{"formula": "Al2ScGaO6", "sg": "No. 146", "xc": "LDA", "remark": "doubtful: it includes the strain energy of another functional's geometry", "formation energy referenced to the R3 phases of GaAl3O6 and GaSc3O6 [meV per atom]": 33.94}